First-principles data

Crystal & Space group & Case & Method & Remark & Result \\
\hline
HgCdTeS & R3m & (11-20) surface & RPBE & relaxed again to a volume 13% larger than its try's & RPBE ΔE_ads(*H) 0.61 eV \\
Ti3Cu2ZnAl6 & No. 123 & (113) surface plane & RPBE & - & RPBE ΔE_ads(*H) -0.47 eV \\
Mn2RhAg & P4/mmm & (001) surface, slab: large & RPBE & - & RPBE ΔE_ads(*H) -0.24 eV; RPBE ΔE_ads(*N) -0.86 eV; ΔE_H* − ΔE_N* (RPBE) 0.62 eV \\
Ta2AuB & Cmcm & (010) surface, slab: large & RPBE & - & RPBE ΔE_ads(*H) 0.01 eV \\
LaFeSi & P4/nmm & (001) surface & RPBE & - & RPBE ΔE_ads(*H) -0.19 eV; CH3 adsorption energy (RPBE) 0.81 eV; ΔE(*H) − ΔE(*CH3) (GGA-RPBE) -1.00 eV \\
Cs3InO3 & P21/c & (11-1) surface & RPBE & relaxed again to an a axis 6% longer than its try's & RPBE ΔE_ads(*H) -0.63 eV \\
MgRhIr2AlGe & No. 62 & (001) surface plane & RPBE & - & RPBE ΔE_ads(*H) -0.63 eV; OH adsorption energy (RPBE) -0.08 eV; ΔE(*H) − ΔE(*OH) (GGA-RPBE) -0.56 eV \\
Hf2Ta13Hg3 & No. 35 & (001) surface plane & RPBE & - & RPBE ΔE_ads(*H) 0.03 eV \\
Ce3Ni3Sb4 & No. 220 & (110) surface plane & RPBE & - & RPBE ΔE_ads(*H) -0.59 eV \\
NiTi2Mo14S31 & No. 1 & (001) surface plane & RPBE & - & RPBE ΔE_ads(*H) -0.26 eV; OH adsorption energy (RPBE) 0.59 eV; ΔE(*H) − ΔE(*OH) (GGA-RPBE) -0.85 eV \\
Mg2Ti3O2N3 & I4/mmm & (001) surface, slab: large & RPBE & - & RPBE ΔE_ads(*H) 0.50 eV \\
Ni2Al2Ge & No. 156 & (0001) surface plane & RPBE & - & RPBE ΔE_ads(*H) -0.32 eV \\
half-Heusler ZrCoSb & - & (100) surface plane & RPBE & - & RPBE ΔE_ads(*H) -0.68 eV \\
MnPd8Cu2 & C2/m & (51-1) surface & RPBE & - & RPBE ΔE_ads(*H) -0.31 eV \\
ScGa3Al2 & No. 164 & (0001) surface plane, slab: large & RPBE & - & RPBE ΔE_ads(*H) 0.28 eV; CO adsorption energy (RPBE) -0.73 eV \\
W5TcAs12 & No. 2 & (001) surface plane & RPBE & - & RPBE ΔE_ads(*H) 0.01 eV; OH adsorption energy (RPBE) 0.37 eV; ΔE(*H) − ΔE(*OH) (GGA-RPBE) -0.37 eV \\
Mo4AgB4Sb & No. 121 & (110) surface plane, slab: large & RPBE & - & RPBE ΔE_ads(*H) -0.91 eV \\
NiCu2Au5 & P4/mmm & (112) surface, slab: large & RPBE & - & RPBE ΔE_ads(*H) -0.10 eV; RPBE ΔE_ads(*S) -0.88 eV; ΔE_H* − ΔE_S* (RPBE) 0.77 eV \\
Rh3PdIn4 & No. 139 & (101) surface plane & RPBE & - & RPBE ΔE_ads(*H) -0.22 eV \\
Nb5Sn4 & I4/m & (110) surface, slab: large & RPBE & relaxed again to a volume 9% larger than its try's & RPBE ΔE_ads(*H) -0.25 eV; OH adsorption energy (RPBE) -0.62 eV; ΔE(*H) − ΔE(*OH) (GGA-RPBE) 0.37 eV \\
hexagonal Ni3N & - & (11-21) surface plane & RPBE & - & RPBE ΔE_ads(*H) -0.68 eV \\
TaPd3Te & No. 38 & (001) surface plane & RPBE & - & RPBE ΔE_ads(*H) 0.01 eV \\
PdPt3Bi4 & No. 164 & (11-20) surface plane, slab: large & RPBE & - & RPBE ΔE_ads(*H) -0.12 eV; RPBE ΔE_ads(*S) -0.28 eV; ΔE_H* − ΔE_S* (RPBE) 0.16 eV \\
Ta7WSi16 & F222 & (001) surface & RPBE & - & RPBE ΔE_ads(*H) -0.24 eV; RPBE ΔE_ads(*N) -1.24 eV; ΔE_H* − ΔE_N* (RPBE) 1.00 eV \\